Simulation summary

AgMnInTe3 (P1)
functional: DFT (LDA)
maximum site-projected spin moment: 4.585 Bohr magnetons

MgCoCuO4 (Imma, #74)
functional: r²SCAN+rVV10
maximum site-projected spin moment: 1.000 Bohr magnetons